{"compound": "Na3MoO3N", "space_group": "Pmn21", "method": "DFT-r2SCAN", "hole self-trapping energy [eV]": 0.76, "depth of the in-gap state of the self-trapped hole [eV]": 1.70}
{"compound": "ZnCs2O2", "space_group": "I4/mmm, no. 139", "method": "r2SCAN+rVV10", "hole self-trapping energy [eV]": 0.25, "depth of the in-gap state of the self-trapped hole [eV]": 0.83}